Simulation summary

Fe₀.₈₂B₀.₁₃Nb₀.₀₅ glass by DFT-r2SCAN (remark: a learned potential made the glass; some cells are partly ordered; this method failed its lab check) -> vibrational thermal conductivity at 300 K 0.89 W/(m K)
Co₀.₄₉Ni₀.₂₇Hf₀.₁₆Ta₀.₀₈ glass by DFT-r2SCAN (remark: a learned potential made the glass; this method failed its lab check) -> vibrational thermal conductivity at 300 K 0.58 W/(m K)
Co₀.₆₃B₀.₁₉Fe₀.₁₃Cr₀.₀₅ glass by DFT-r2SCAN (remark: a learned potential made the glass; this method failed its lab check) -> vibrational thermal conductivity at 300 K 0.90 W/(m K)
Co₀.₅₆Hf₀.₁₈P₀.₁₄Fe₀.₁₂ glass by DFT-r2SCAN (remark: a learned potential made the glass; this method failed its lab check) -> vibrational thermal conductivity at 300 K 0.61 W/(m K)
amorphous Co72B12P11Cr5 by DFT-r2SCAN (remark: a learned potential made the glass; this method failed its lab check) -> vibrational thermal conductivity at 300 K 0.88 W/(m K)
amorphous Fe52Cr25B23 by DFT-r2SCAN (remark: a learned potential made the glass; this method failed its lab check) -> vibrational thermal conductivity at 300 K 0.87 W/(m K)
amorphous Ni76P14Ta10 by DFT-r2SCAN (remark: a learned potential made the glass; this method failed its lab check) -> vibrational thermal conductivity at 300 K 0.78 W/(m K)
Fe₀.₆₃B₀.₂₄Nb₀.₁₃ glass by DFT-r2SCAN (remark: a learned potential made the glass; this method failed its lab check) -> vibrational thermal conductivity at 300 K 0.75 W/(m K)
amorphous Co62B33Ni5 by DFT-r2SCAN (remark: a learned potential made the glass; this method failed its lab check) -> vibrational thermal conductivity at 300 K 0.91 W/(m K)
Fe₀.₅₈B₀.₂₆Ta₀.₁₆ glass by DFT-r2SCAN (remark: a learned potential made the glass; this method failed its lab check) -> vibrational thermal conductivity at 300 K 0.57 W/(m K)
Fe₀.₇₂Zr₀.₁₃P₀.₀₉Co₀.₀₆ glass by DFT-r2SCAN (remark: a learned potential made the glass; this method failed its lab check) -> vibrational thermal conductivity at 300 K 0.76 W/(m K)
amorphous Fe76B14Co10 by DFT-r2SCAN (remark: a learned potential made the glass; some cells are partly ordered; this method failed its lab check) -> vibrational thermal conductivity at 300 K 0.96 W/(m K)
Fe₀.₅₇B₀.₂₂Ni₀.₁₄Si₀.₀₇ glass by DFT-r2SCAN (remark: a learned potential made the glass; this method failed its lab check) -> vibrational thermal conductivity at 300 K 0.87 W/(m K)
Fe₀.₇₈B₀.₁₂W₀.₁ glass by DFT-r2SCAN (remark: a learned potential made the glass; this method failed its lab check) -> vibrational thermal conductivity at 300 K 0.76 W/(m K)
hafnium-iron glass (80 at.% Hf and 20 at.% Fe) by DFT-r2SCAN (remark: a learned potential made the glass; this method failed its lab check) -> vibrational thermal conductivity at 300 K 0.45 W/(m K)